DFT results

[DFT (r2SCAN)] amorphous In-Ga-Zn oxide (In:Ga:Zn = 3:2:1), Ga atom (bonded to 4 O; 3.38 Å from the defect) at interstitial H (charge +1; as a hydroxyl; nearest metals Ga at 2.4 Å, Ga at 2.7 Å, In at 2.8 Å, Ga at 3.1 Å and Ga at 3.4 Å) (remark: such values missed their lab check; a learned potential made the glass): gallium-71 quadrupolar coupling C_Q = 14.5 MHz, EFG asymmetry parameter η = 0.65
[HSE06 on r2SCAN geometries] am-InGaZnO4, Ga atom (bonded to 4 O; 3.52 Å from the defect) at an O vacancy holding one H (charge +1; as H on metal; the missing O was bonded to 3 In and 1 Zn; nearest metals Zn at 1.9 Å, In at 2.0 Å, In at 2.4 Å, In at 2.4 Å and Ga at 3.5 Å) (remark: such values missed their lab check; a learned potential made the glass): gallium-71 quadrupolar coupling C_Q = -10.5 MHz
[HSE06 on r2SCAN geometries] amorphous In-Ga-Zn-O (In:Ga:Zn = 3:1:1), Ga atom (bonded to 5 O; 3.71 Å from the defect) at an O vacancy holding two H (charge +2; as one H on metal and a hydroxyl; the missing O was bonded to 3 In; nearest metals In at 1.8 Å, In at 2.5 Å, In at 2.7 Å, Zn at 3.3 Å and In at 3.5 Å) (remark: such values missed their lab check; a learned potential made the glass): gallium-71 quadrupolar coupling C_Q = 13.0 MHz
[HSE06 on r2SCAN geometries] amorphous In-Ga-Zn oxide (In:Ga:Zn = 1:3:2), Ga atom (with a share of the trapped electrons; neighbours O at 1.84, 1.85 and 1.87 Å; nearest metal In at 2.70 Å; 1.59 Å from the defect) at an O vacancy (charge 0; the missing O was bonded to 2 In and 1 Ga; nearest metals Ga at 1.6 Å, In at 1.7 Å, In at 2.2 Å, Zn at 2.7 Å and Ga at 2.7 Å) (remark: such values missed their lab check; a learned potential made the glass): gallium-71 quadrupolar coupling C_Q = -8.3 MHz, EFG asymmetry parameter η = 0.78